Computed values

PET-OMAD-S+D3(BJ) (machine-learned potential) predicts that trigonal I1 O6 Sr1 Tl1 in No. 149 (uniaxially strained by -3% along [1-100], zero transverse strain) has an elastic strain energy of 7.356 meV per atom and a uniaxial stress σ (positive in tension) of -5.175 GPa.

EAM (force field) gives L12 TaCo3 (+3% [111] uniaxial strain) an elastic strain energy of 10.01 meV per atom and a uniaxial stress σ (positive in tension) of 8.707 GPa.

PBEsol predicts that tetragonal Cu4 O3 in No. 141 (uniaxially strained by +1.5% along [100], zero transverse strain) (remark: doubtful) has an elastic strain energy of 1.375 meV per atom and a uniaxial stress σ (positive in tension) of 2.482 GPa.

r²SCAN+D3(BJ) gives monoclinic F8 Mg1 O2 V2 in No. 12 ((001) in-plane biaxial strain of -2%) an elastic strain energy of 3.722 meV per atom and a mean biaxial stress (tension positive) of -1.835 GPa.

PBEsol gives orthorhombic C1 Ge2 Si7 in No. 44 ([010], [100] shear strain component = +1.5%) an elastic strain energy of 0.620 meV per atom and a shearing stress (τ) of 0.722 GPa.

r²SCAN+SOC predicts that Pt7Al in Fm-3m (+2% uniaxial strain along [111]) has an elastic strain energy of 4.521 meV per atom and a uniaxial stress σ (positive in tension) of 4.694 GPa.

MACE-MPA-0 (machine-learned potential) gives A15 Cr3Si ((001) in-plane biaxial strain of +1%) an elastic strain energy of 3.441 meV per atom and a mean biaxial stress (tension positive) of 4.764 GPa.

r2SCAN predicts that monoclinic C4H7BrINTe2 in No. 9 (uniaxially strained by +2% along [001], zero transverse strain) has an elastic strain energy of 0.265 meV per atom and a uniaxial stress σ (positive in tension) of 0.259 GPa.

PET-MAD-S 1.6 (machine-learned potential) gives trigonal Bi1 O6 Pt1 Tl1 in No. 149 ((10-10) in-plane biaxial strain of -0.8%) an elastic strain energy of 0.928 meV per atom and a mean biaxial stress (tension positive) of -1.455 GPa.

r2SCAN predicts that chalcopyrite CdGeAs2 in I-42d (+0.75% biaxial strain in the (110) plane) has an elastic strain energy of 0.958 meV per atom and a mean biaxial stress (tension positive) of 0.846 GPa.

PBEsol gives triclinic ordered Cd0.2Mg0.2Zn0.6O in No. 1 (uniaxially strained by +2.4% along [010], zero transverse strain) an elastic strain energy of 4.024 meV per atom and a uniaxial stress σ (positive in tension) of 4.525 GPa.

PBEsol gives monoclinic ordered Ga0.25Al0.75As0.5P0.5 in No. 6 (-3% [010] uniaxial strain) an elastic strain energy of 7.467 meV per atom and a uniaxial stress σ (positive in tension) of -3.748 GPa.

r2SCAN gives Ga3AlPAs3 in Pmm2 (-1.5% uniaxial strain along [100]) an elastic strain energy of 2.153 meV per atom and a uniaxial stress σ (positive in tension) of -2.030 GPa.

SevenNet-0 (machine-learned potential) gives La6CuAuAl6Si4 in P-62m (+4.5% biaxial strain in the (0001) plane, other dimensions held) an elastic strain energy of 31.15 meV per atom and a mean biaxial stress (tension positive) of 4.614 GPa.

PET-MAD-S 1.6 (machine-learned potential) gives Mo2ZnO4 in Fd-3m (+1.5% uniaxial strain along [110]) an elastic strain energy of 0.301 meV per atom and a uniaxial stress σ (positive in tension) of 0.495 GPa.

PET-OMat-S (machine-learned potential) gives Ni2Ge in P-62m (-2% biaxial strain in the (0001) plane) an elastic strain energy of 3.579 meV per atom and a mean biaxial stress (tension positive) of -1.909 GPa.

rev-vdW-DF2 predicts that monoclinic ordered CuSbSe0.75S0.25Te in No. 6 ((001) in-plane biaxial strain of -2%) has an elastic strain energy of 6.529 meV per atom and a mean biaxial stress (tension positive) of -2.035 GPa.

PBEsol predicts that PbSnO3 in I4/mcm (+0.75% biaxial strain in the (001) plane) has an elastic strain energy of 1.093 meV per atom and a mean biaxial stress (tension positive) of 1.848 GPa.

r²SCAN+D3(BJ) predicts that La4SiGeBr4 in P2/m (+2.4% shear strain between [100] and [010]) has an elastic strain energy of 1.493 meV per atom and a shearing stress (τ) of 0.592 GPa.

SevenNet-0 (machine-learned potential) gives Ag9Cu3Sn4 in Pm (-4.5% biaxial strain in the (010) plane, other dimensions held) an elastic strain energy of 47.51 meV per atom and a mean biaxial stress (tension positive) of -11.00 GPa.

MACE-MPA-0 (machine-learned potential) predicts that trigonal Au2 In1 Pd1 in No. 156 (-0.75% [11-20] uniaxial strain) has an elastic strain energy of 0.052 meV per atom and a uniaxial stress σ (positive in tension) of -0.116 GPa.

PBEsol gives trigonal Al4 As1 Bi5 Ga2 in No. 156 ((11-20) in-plane biaxial strain of +2%) an elastic strain energy of 6.193 meV per atom and a mean biaxial stress (tension positive) of 1.558 GPa.

MACE-MPA-0 (machine-learned potential) gives monoclinic Ga4 S7 Sn1 in No. 7 ((001) in-plane biaxial strain of -2%) an elastic strain energy of 4.812 meV per atom and a mean biaxial stress (tension positive) of -1.621 GPa.

MACE-MPA-0 (machine-learned potential) gives orthorhombic O8 V2 W1 in No. 35 ((001) in-plane biaxial strain of +0.5%) an elastic strain energy of 0.737 meV per atom and a mean biaxial stress (tension positive) of 1.800 GPa.